Calculated properties

Q: What does RPBE on rescaled r²SCAN geometries give for the Ru-S pair (Ru on Mo's site and S on Mo's site) in Mo (Im-3m) (108-site supercell) (remark: not checked against measurements; only an order of magnitude, with no vibrational entropy)?
A: The log10 of the equilibrium association constant K = [XY]/([X][Y]) in dilute solution at 100 °C (pair and free-solute concentrations per host atom) is 5.0 and the log10 of the equilibrium association constant K = [XY]/([X][Y]) in dilute solution at 400 °C (pair and free-solute concentrations per host atom) is 3.2.